Computed values

When Al1 In1 N4 Sc1 Y1 in Pmm2 is calculated with PBE (remark: doubtful: it includes the strain energy of another functional's geometry), the E_mix (ref. YScIn₂N₄ and YScAl₂N₄, both Pmm2) is 21.30 meV atom⁻¹.